| Compound | Symmetry | Method | Excess enthalpy over a mechanical mixture of F-43m GaAs and F-43m GaSb [meV atom⁻¹] |
|---|---|---|---|
| ordered GaSb0.375As0.625 | I-4m2 | PET-MAD-S 1.6+D3(BJ) (machine-learned potential) | 26.70 |